DFT results

## Na2CuTaO4 (P2/c)
r2SCAN results
bulk modulus: 59 GPa

## NbOI2 (No. 2)
r2SCAN+rVV10 results
lowest optical phonon frequency: 54 cm-1
top of the phonon spectrum at Γ with the LO–TO correction applied: 732 cm-1